formula  symmetry  theory  calculated band gap [eV]
ZrSHCl  R3m  HSE06+D3(BJ)  3.02